compound  system  functional  remark  point-defect segregation energy from bulk CoSi2 (negative if exothermic) [eV]
diffusion of the Si self-interstitial along the coincidence interface of Si-terminated CoSi2(111) with Ta-terminated WC-type TaN(0001)  matched at 7:12 surface cells, rotated by 10.9°, TaN strained by -2.2% and -2.2%  RPBE  the same calculation in r2SCAN missed its lab check; an idealized interface; may depend on the cell's width; the defect's lowest form includes an antisite, and might come apart  -0.94
diffusion of the Si vacancy along the Σ11 (113)[1-10] symmetric tilt grain boundary in fluorite CoSi2  -  DFT (r2SCAN)  not checked against measurements  -1.77
diffusion of the Co self-interstitial along the coincidence interface of Si-terminated CoSi2(111) with two sheets of graphene  matched at 3:7 surface cells, rotated by 10.9°, graphene strained by 0.1% and 0.1%  r2SCAN+rVV10  the same calculation in r2SCAN missed its lab check; an idealized interface; not relaxed in its magnetic state  -0.26